Simulation summary

With DFT-r2SCAN, we obtain for Cu at the Σ13 (431)[-111] symmetric tilt grain boundary in bcc Mo (one solute atom per 1.01 nm²) (remark: only its sign was checked against measurements) a change in Griffith work of interfacial separation per solute atom (Rice-Wang, negative if embrittling), solute at the energetically preferred site on either fracture surface of -0.58 eV and a ΔW_sep (solute at its lowest-energy fracture-surface site) of -0.09 J/m^2.
Calculations on Mn at the Σ9 (111)/(-1-15)[1-10] asymmetric tilt grain boundary in fcc Cu (one solute atom per 1.00 nm²) with DFT-PBEsol (remark: only its sign in r2SCAN was checked against measurements) yield a Rice-Wang strengthening energy per solute atom (positive = strengthening, negative = embrittling), solute left at its as-cleaved site of 0.23 eV.
With DFT-r2SCAN, we obtain for C at the (11-24)[1-100] symmetric tilt grain boundary in hcp Ru (one solute atom per 0.65 nm²) (remark: only its sign was checked against measurements; the host has moments that may be an artifact) a Rice-Wang strengthening energy per solute atom (positive = strengthening, negative = embrittling), solute left at its as-cleaved site of -0.25 eV and a Δ(2γ_int), solute left at its as-cleaved site of -0.06 J/m^2.